1. CoRu₃ (P6̄m2, No. 187): PBEsol+DMFT largest lasting moment of a d shell in the paramagnet 0.660 μB, largest instantaneous moment of a d shell 1.649 μB
2. palladium(II) bromide (PdBr₂) (P4₂/mnm, No. 136), Se_Br, Se doping level: 25%: PBEsol+DMFT largest lasting moment of a d shell in the paramagnet 0.207 μB, largest instantaneous moment of a d shell 0.992 μB
3. Co₂MnTa (Fm3̄m, No. 225), neutral V_Mn, supercell of 32 atoms: PBEsol+DMFT largest lasting moment of a d shell in the paramagnet 3.602 μB, largest instantaneous moment of a d shell 3.755 μB
4. Heusler NbCo2Al (Fm-3m), Mg substituting for Co, 25% Mg: PBEsol+DMFT largest lasting moment of a d shell in the paramagnet 0.906 μB, largest instantaneous moment of a d shell 1.743 μB
5. CrMnRuSb (F-43m), (110) surface, 8.6 Å film: PBEsol+DMFT largest lasting moment of a d shell in the paramagnet 3.962 μB, largest instantaneous moment of a d shell 4.111 μB
6. Pt₂MnZr (P4/mmm, No. 123), neutral Pt_Zr, supercell of 32 atoms: PBEsol+DMFT largest lasting moment of a d shell in the paramagnet 3.529 μB, largest instantaneous moment of a d shell 3.688 μB
7. Heusler SnCo₂Mn, Mg_Mn, 1 out of 8: PBEsol+DMFT largest lasting moment of a d shell in the paramagnet 3.594 μB, largest instantaneous moment of a d shell 3.738 μB
8. GaNi₄Pt₄, (100)-cut slab, thickness ≈ 8 Å, indices referred to the ordered cell, Fe substituted for the outermost Ni: PBEsol+DMFT largest lasting moment of a d shell in the paramagnet 2.718 μB, largest instantaneous moment of a d shell 2.875 μB
9. Ta2Pd9Ni (P4/mmm): PBEsol+DMFT largest lasting moment of a d shell in the paramagnet 0.890 μB, largest instantaneous moment of a d shell 1.035 μB
10. FeCrSb₄ (P2/m, No. 10), (1 1 0) surface plane, 5.5-Å-thick slab: PBEsol+DMFT largest lasting moment of a d shell in the paramagnet 1.736 μB, largest instantaneous moment of a d shell 2.244 μB
11. Ti₇HfC₄N₄ (R3m, No. 160), Fe_Ti (site 4 of 7), Fe doping level: 14.3%: PBEsol+DMFT largest lasting moment of a d shell in the paramagnet 0.735 μB, largest instantaneous moment of a d shell 1.764 μB
12. Ni₄IrLa₂Sb₃ (P4̄m2, No. 115): PBEsol+DMFT largest lasting moment of a d shell in the paramagnet 0.142 μB, largest instantaneous moment of a d shell 1.005 μB
13. Mn2Ni3Si (P63/mmc): PBEsol+DMFT largest lasting moment of a d shell in the paramagnet 3.506 μB, largest instantaneous moment of a d shell 3.671 μB
14. CaFeIrP2 (I-4m2): PBEsol+DMFT largest lasting moment of a d shell in the paramagnet 0.317 μB, largest instantaneous moment of a d shell 1.688 μB
15. Al₃Fe₄Ge (P4/mmm, No. 123): PBEsol+DMFT largest lasting moment of a d shell in the paramagnet 0.528 μB, largest instantaneous moment of a d shell 1.703 μB
16. VPt2S4Te2 (C2/m), sheet, 2 layers: PBEsol+DMFT largest lasting moment of a d shell in the paramagnet 1.333 μB, largest instantaneous moment of a d shell 2.128 μB, mass enhancement of the quasiparticles 2.769